DFT results

BaC₆ in #194
functional: r²SCAN
E_f: -0.14 eV per atom

Ti₇C₆ in #166
functional: r²SCAN
E_f: -0.93 eV per atom

KBaRhMoO₆ in #216
functional: r²SCAN
E_f: -2.11 eV per atom

Li₃Cd₂NbO₆ in #70
functional: r²SCAN
E_f: -2.09 eV per atom